Simulation summary

HfCp2Me2 adsorbed on bare Co(0001), coverage 1.19 per nm², intact by rev-vdW-DF2 → length of the shortest adsorbate-to-surface C-Co bond 2.20 Å